Task: estimate the r²SCAN+rVV10 on rev-vdW-DF2 geometries result for an ordered monolayer of the phosphonic acid C11H26NO3P (R-PO(OH)2 → RPO3H* + H*, R = 11-aminoundecyl, H* on a surface anion) on bare TiO₂(110) in the rutile structure (3.49 molecules/nm², 2 per cell) (remark: not checked against measurements; sensitive to the slab's thickness; protons moved, so the layer isn't quite the equation's product).
Answer: reaction energy per molecule relative to the uncoated surface and gas-phase molecules (negative = favorable) -3.58 eV

Q: What does optB88-vdW on rev-vdW-DF2 geometries give for an ordered monolayer of the carboxylic acid C9H18O2 (R-COOH → RCOO* + ½ H2, R = octyl) on bare Cu(110) surface (3.72 molecules/nm², 1 per cell) (remark: not checked against measurements; a thicker slab binds a little more weakly)?
A: The reaction energy per molecule relative to the uncoated surface and gas-phase molecules (negative = favorable) is -2.08 eV.

Task: estimate the r²SCAN+rVV10 on rev-vdW-DF2 geometries result for an ordered monolayer of the alcohol C12H26O (R-OH → RO* + ½ H2, R = dodecyl) on bare Ag(111) (3.97 molecules per nm², 2 per cell) (remark: not checked against measurements).
Answer: reaction energy per molecule relative to the uncoated surface and gas-phase molecules (negative = favorable) -0.86 eV and bare-substrate work function 4.55 eV

Task: estimate the BEEF-vdW on rev-vdW-DF2 geometries result for an ordered monolayer of the alcohol C4H10O (R-OH → RO* + H*, R = butyl, H* on a surface anion) on bare tetragonal SrTiO3(001), SrO-ended (4.95 molecules/nm², 3 per cell) (remark: not checked against measurements).
Answer: reaction energy per molecule relative to the uncoated surface and gas-phase molecules (negative = favorable) -1.22 eV

Task: estimate the optB88-vdW on rev-vdW-DF2 geometries result for an ordered monolayer of the phosphonic acid C6H2F5O3P (R-PO(OH)2 → RPO3H* + ½ H2, R = pentafluorophenyl) on bare Mo(110) surface (4.09 molecules/nm², 2 per cell) (remark: not checked against measurements).
Answer: reaction energy per molecule relative to the uncoated surface and gas-phase molecules (negative = favorable) -3.53 eV

Task: estimate the rev-vdW-DF2 result for an ordered monolayer of the phosphonic acid C2H7O3P (R-PO(OH)2 → RPO3H* + H*, R = ethyl, H* on a surface anion) on bare (10-10)-oriented GaN surface (4.06 molecules/nm², 2 per cell) (remark: not checked against measurements; protons moved, so the layer isn't quite the equation's product).
Answer: reaction energy per molecule relative to the uncoated surface and gas-phase molecules (negative = favorable) -4.41 eV and area-normalised energy of reaction between the uncoated substrate and the vapour (negative when exothermic) -17.9 eV/nm²

Task: estimate the BEEF-vdW on rev-vdW-DF2 geometries result for an ordered monolayer of the carboxylic acid C8H8O2 (R-COOH → RCOO* + H*, R = benzyl, H* on a surface anion) on bare (111)-oriented Cu₂O surface (3.23 molecules/nm², 1 per cell) (remark: not checked against measurements; a non-stoichiometric surface may be more stable; protons moved, so the layer isn't quite the equation's product; includes a rearrangement of the surface).
Answer: reaction energy per molecule relative to the uncoated surface and gas-phase molecules (negative = favorable) -1.57 eV

Task: estimate the BEEF-vdW on rev-vdW-DF2 geometries result for an ordered monolayer of the phosphonic acid C18H39O3P (R-PO(OH)2 → RPO3H* + ½ H2, R = octadecyl) on bare Ni(111) surface (3.85 molecules/nm², 1 per cell) (remark: not checked against measurements).
Answer: reaction energy per molecule relative to the uncoated surface and gas-phase molecules (negative = favorable) -2.07 eV and bare-substrate work function 5.28 eV